Simulation summary

At the rev-vdW-DF2 level, COOH on CO/Mo(110) at a precoverage of 10.7 CO/nm² (1.12 nm² cell) shows a total net Bader charge summed over the adsorbate atoms of -0.81 e, a ΔΦ (after minus before adsorption) of -0.21 eV and a highest harmonic wavenumber of the adsorbate of 3517 1/cm.
At the rev-vdW-DF2 level, atomic Cl adsorbed on Al-terminated θ-CuAl2(001) precovered with 5.5 Cu per nm² (1.46 nm² cell) (remark: the layer has a lower arrangement that the search missed) shows a total net Bader charge summed over the adsorbate atoms of -0.82 e, a ΔΦ (after minus before adsorption) of 0.28 eV and a highest harmonic wavenumber of the adsorbate of 303 1/cm.
According to rev-vdW-DF2, atomically adsorbed chlorine on I-covered TaSi2(10-12) (Si-terminated, initial I coverage 6.5 per nm²) (1.53 nm² cell) (remark: the surface itself rearranges; the search may have missed a lower arrangement of the layer) has a total net Bader charge summed over the adsorbate atoms of -0.70 e, a ΔΦ (after minus before adsorption) of -0.10 eV and a highest harmonic wavenumber of the adsorbate of 239 1/cm.
According to r2SCAN+rVV10, HNMe2 adsorbed on α-cristobalite SiO2(101) with 4.9 NH2 per nm² (coverage 0.61 per nm², intact) (remark: the surface is metastable, as it has a lower form) has a q_ads (Bader, net) of 0.02 e and a vacuum level shift ΔE_vac due to adsorption of 0.03 eV.
According to rev-vdW-DF2, SiH3 adsorbate on Co/Si-terminated CoSi(100) with a preadsorbed Me-amd density of 3.2 nm⁻² (1.56 nm² cell, Me-amd: N,N'-dimethylacetamidinate) (remark: the layer has a lower arrangement that the search missed) has a total net Bader charge summed over the adsorbate atoms of -0.16 e, a ΔΦ (after minus before adsorption) of 0.30 eV and a highest harmonic wavenumber of the adsorbate of 2073 1/cm.
According to rev-vdW-DF2, atomic O adsorbed on Si-terminated tetragonal WSi2(112) precovered with 16.9 Si per nm² (1.24 nm² cell) (remark: the surface itself rearranges; the layer rearranges into a lower form than its reference; the layer has a lower arrangement that the search missed) has a total net Bader charge summed over the adsorbate atoms of -1.62 e, a ΔΦ (after minus before adsorption) of 0.09 eV and a highest harmonic wavenumber of the adsorbate of 633 1/cm.
According to rev-vdW-DF2, Ni(iPr-amd)2 adsorbed on Ni/Si-terminated NiSi(111) precovered with 0.6 iPr-amd per nm² (1.54 nm² cell, iPr-amd: N,N'-diisopropylacetamidinate) (remark: the surface itself rearranges) has a total net Bader charge summed over the adsorbate atoms of -1.92 e, a ΔΦ (after minus before adsorption) of -1.16 eV and a highest harmonic wavenumber of the adsorbate of 3143 1/cm.
According to rev-vdW-DF2, CH3CHI adsorbed on Ru(0001) precovered with 2.5 acac per nm² (1.59 nm² cell, acac: acetylacetonate) has a total net Bader charge summed over the adsorbate atoms of -0.19 e, a ΔΦ (after minus before adsorption) of -0.18 eV and a highest harmonic wavenumber of the adsorbate of 3127 1/cm.
According to r2SCAN+rVV10, CF3 adsorbed on H-terminated Si(111), with one H on each top Si atom (coverage 0.87 per nm², intact) (remark: at best metastable, as a reacted form is lower in r2SCAN+rVV10; a bond of the surface opens) has a q_ads (Bader, net) of -0.76 e, a vacuum level shift ΔE_vac due to adsorption of 0.59 eV and an adsorbate spin magnetic moment from Hirshfeld partitioning (absolute value) of 0.02 Bohr magnetons.
At the rev-vdW-DF2 level, Ni(dmap)2 adsorbed on Al/Ni-terminated NiAl(110) precovered with 1.2 dmap per nm² (1.64 nm² cell, dmap: 1-dimethylamino-2-propoxide) (remark: the layer has a lower arrangement that the search missed; the search may have missed a lower arrangement of the layer) shows a total net Bader charge summed over the adsorbate atoms of -0.91 e, a ΔΦ (after minus before adsorption) of -0.58 eV and a highest harmonic wavenumber of the adsorbate of 3076 1/cm.
According to rev-vdW-DF2, atomic H on NbSi2(10-12), Si termination, precovered by 9.8 Si per nm² (1.53 nm² cell) has a total net Bader charge summed over the adsorbate atoms of -0.62 e, a ΔΦ (after minus before adsorption) of -0.03 eV and a highest harmonic wavenumber of the adsorbate of 2035 1/cm.
At the r2SCAN+rVV10 level, C2H4 adsorbed on the clean p(2×2) Si0.5Ge0.5(100) surface with buckled dimers (coverage 0.82 per nm², intact) (remark: one random arrangement of the alloy) shows a q_ads (Bader, net) of -0.88 e and a vacuum level shift ΔE_vac due to adsorption of -0.33 eV.